Computed values

According to r²SCAN, Zr5CuSb3 [P63/mcm] has a volume per atom of 21 Å^3/atom.